Computed values

compound & system & functional & remark & result \\
\hline
N_O in amorphous In-Ga-Zn-O (In:Ga:Zn = 1:2:1) & nearest neighbors of the original O atom: Ga (1.88 Å), Zn (2.03 Å), Zn (2.12 Å), In (2.32 Å) & r2SCAN & a learned potential made the glass; not checked against measurements, and a related check on crystals missed; the RPA puts such levels lower in energy; one site in one model & transition level below conduction band (+1/-1) 1.22 eV \\
interstitial O in amorphous InGaZnO4 & at a site where it rests at charge 0 as a peroxide ion, with O bonded to Ga at 1.91 Å, Ga at 2.08 Å, and O bonded to Zn at 2.00 Å, In at 2.17 Å & DD-PBE0 & a learned potential made the glass; not checked against measurements, and a related check on crystals missed; a single hole may be bound too weakly; one site in one model; includes a lasting rearrangement of the glass; a lower form of another sort isn't counted & transition level below conduction band (-1/-2) 1.98 eV; transition level above valence band (-1/-2) 1.37 eV \\
interstitial O in amorphous In-Ga-Zn oxide (In:Ga:Zn = 2:3:1) & at a site where it rests at charge 0 as a peroxide ion, with O bonded to Ga at 1.95 Å, In at 2.11 Å, and O bonded to Ga at 2.09 Å, In at 2.17 Å, In at 2.27 Å & HISS & a learned potential made the glass; not checked against measurements, and a related check on crystals missed; one site in one model & transition level below conduction band (0/-2) 1.60 eV; transition level above valence band (0/-2) 2.10 eV \\
a-In-Ga-Zn-O (In:Ga:Zn = 1:3:2) containing an H_i defect & 168-atom model no. 3 & HSE06 & a learned potential made the glass; not checked against measurements; the RPA puts such levels lower in energy & transition level below conduction band (+1/-1, between each charge's most stable site, counting only the hydride at -1) -0.86 eV; transition level below conduction band (+1/-1, between each charge's most stable site) -0.56 eV \\
V_O in a-In-Ga-Zn-O (In:Ga:Zn = 3:2:1) & 174-atom model no. 3 & DD-PBE0 & a learned potential made the glass; not checked against measurements & transition level below conduction band (+2/0, between each charge's most stable site) -0.02 eV \\
a-In-Ga-Zn-O (In:Ga:Zn = 10:1:1) containing an H_i defect & 177-atom model no. 3 & DD-PBE0 & a learned potential made the glass; not checked against measurements & transition level below conduction band (+1/-1, between each charge's most stable site, counting only the hydride at -1) -0.95 eV; transition level below conduction band (+1/-1, between each charge's most stable site) -0.87 eV \\
a-In-Ga-Zn-O (In:Ga:Zn = 3:1:1) containing an O_i defect & site whose q = 0 relaxed structure is a peroxide, cation distances 2.23 Å (In) and 2.26 Å (In) for one O, 2.08 Å (In) and 2.14 Å (Ga) for the other & HISS & a learned potential made the glass; not checked against measurements, and a related check on crystals missed; one site in one model & transition level below conduction band (0/-2) 0.65 eV; transition level above valence band (0/-2) 2.65 eV \\
Cl on O's site in amorphous Ga2O3 & at an O site originally bonded to Ga at 1.86 Å, Ga at 1.86 Å, Ga at 1.89 Å & DD-PBE0 & a learned potential made the glass; not checked against measurements; one site in one model; may include the glass's own relaxation; includes a lasting rearrangement of the glass & transition level below conduction band (+1/-1) 0.50 eV \\